First-principles data

diantimony tritelluride (R-3c, #167), uniaxially strained by -1% along [1-100] | r²SCANh | calculated band gap 1.0 eV; vs experimental value: unstrained Sb2Te3 (phase not stated): band gap = 0.3 eV (thermal gap, slowly crystallized samples; zero gap also reported)
TiVMo2O6 (R3, #146), uniaxially strained by -2% along [0001] | DFT (r2SCAN) | lattice constant a 4.949 Å | lattice constant c 14.85 Å | density 6.118 g/cm³ | mean distance to the nearest neighbour 1.996 Å | shortest distance from Ti to its first shell of neighbours 1.962 Å | longest distance from Ti to its first shell of neighbours 2.111 Å
arsenious oxide (R3m, #160), uniaxially strained by -2% along [1-100] | DFT (LDA) (remark: doubtful: it relaxed to a cell whose proportions differ from the given one's by over 8%) | hole mass (harmonic mean over directions) 0.658 m_e | energy relative to the unstrained cell 2.645 meV/atom | uniaxial stress, positive in tension -2.562 GPa
Sr2Ca2AsBiO (I4mm), -3% biaxial strain in the (110) plane | DFT (PBEsol) (remark: doubtful) | hole mass (harmonic mean over directions) 0.291 m_e